First-principles data

| Compound | System | Functional | Remark | log10 of the rate in s⁻¹ per unoccupied site for gas-phase reactant at 1 Torr crossing the barrier at 300 °C | log10 of the rate in s⁻¹ per unoccupied site for gas-phase reactant at 1 Torr crossing the barrier at 400 °C |
|---|---|---|---|---|---|
| α-cristobalite SiO2(101) with 4.9 single silanols per nm² | reaction O-W(NtBu)2(NMe2)* + O3 → O-W(NtBu)2(NMeCH2-OOOH)* (oxidant's insertion; following O-H* + W(NtBu)2(NMe2)2 → O-W(NtBu)2(NMe2)* + HNMe2; the grafted W is bonded to one O of the surface), 1.63 nm² cell | transition-state theory on rev-vdW-DF2//r2SCAN+rVV10 | not checked against measurements; a higher saddle may lie on the way; a lower path may exist; one determinant describes ozone poorly | 4.3 | 4.0 |